Calculated properties

With HSE06+D3, we obtain for CuNCO (P2₁/m, no. 11) a calculated band-gap energy of 4.53 eV.
Calculations on Ag3VS3Te (R3m) with HSE12s yield a calculated band-gap energy of 1.73 eV.
With GGA-PBEsol, we obtain for ScRhGa (Pnma, no. 62) (on the lattice of ScRhSi) a calculated band-gap energy of 0.00 eV.
With r²SCAN, we obtain for Sn₃Si₄Ge₇ (R3m, no. 160) (R3m order with 14% unlike pairs) a calculated band-gap energy of 0.00 eV.